crystal, theory, remark, result
single Ni atom on freestanding 1T-HfS2 monolayer with two S vacancies at nearest sites on opposite faces, HSE06+rVV10 on r²SCAN+rVV10 geometries, not checked against measurements, out-of-plane migration barrier through the layer from the landing site 1.52 eV
"one Pd atom on a perfect, vacancy-free 1H-MoSe2 ML sheet (freestanding)", HSE06+rVV10 on r²SCAN+rVV10 geometries, not checked against measurements, out-of-plane migration barrier through the layer from the landing site 3.15 eV
"one Na atom on a perfect, vacancy-free 1H-WS2 ML sheet (freestanding)", RPBE on r²SCAN+rVV10 geometries, not checked against measurements, out-of-plane migration barrier through the layer from the landing site 9.02 eV
one Cu adatom on free-standing monolayer 1T-PtSe2 with one Pt vacancy, r²SCAN+rVV10, "not checked against measurements; may not be converged; a trap on the path costs more to leave; from below, a trap on the path costs more to leave; leaving the opening costs more", "activation energy for passing through the sheet from below, starting from the landing site 1.16 eV"
one calcium atom on an unsupported 1H-WS2 monolayer with a pair of sulfur vacancies stacked directly above one another in the two faces, r²SCAN+rVV10, not checked against measurements, out-of-plane migration barrier through the layer from the landing site 7.25 eV
one Sb atom on free-standing graphene with a six-atom hole (one ring) whose 6 rim atoms are replaced by O, RPBE on r²SCAN+rVV10 geometries, not checked against measurements; assumes that the spin changes freely, out-of-plane migration barrier through the layer from the landing site 1.35 eV
"one Ir adatom on free-standing monolayer 1H-MoS2 with two S vacancies, one per face at the closest possible separation, under 6% biaxial tensile strain", RPBE on r²SCAN+rVV10 geometries, not checked against measurements; assumes that the spin changes freely, out-of-plane migration barrier through the layer from the landing site 0.41 eV
single Ag atom on freestanding pristine monolayer ZrS2 in the 1T phase, RPBE on r²SCAN+rVV10 geometries, not checked against measurements; may not be converged, out-of-plane migration barrier through the layer from the landing site 2.80 eV
one Sc atom on a substrate-free GaS single layer with an isolated S vacancy in the uppermost S plane, rev-vdW-DF2 on r²SCAN+rVV10 geometries, "not checked against measurements; a trap on the path costs more to leave; from below, a trap on the path costs more to leave; leaving the opening costs more", "activation energy for passing through the sheet from above, starting from the landing site 1.32 eV; activation energy for passing through the sheet from below, starting from the landing site 0.67 eV"
single Cs adatom on freestanding single-layer h-BN with an B-centred tetravacancy (central B and its three neighbours removed), rev-vdW-DF2 on r²SCAN+rVV10 geometries, not checked against measurements, out-of-plane migration barrier through the layer from the landing site 6.81 eV
"single Cd atom on a pristine 2D InSe sheet, one monolayer thick and freestanding", r²SCAN+rVV10, not checked against measurements, out-of-plane migration barrier through the layer from the landing site 1.63 eV
one In atom on free-standing pristine monolayer InSe, RPBE on r²SCAN+rVV10 geometries, not checked against measurements, out-of-plane migration barrier through the layer from the landing site 2.13 eV